DFT results

| Crystal | Symmetry | Functional | PBEsol gap of the bands other than f, at the valence in the Hubbard-I limit [eV] |
|---|---|---|---|
| ytterbium orthoarsenate | Cmcm, orthorhombic | DFT-PBEsol | 3.7 |
| EuHfSbO₆ | P312, trigonal | DFT-PBEsol | 3.3 |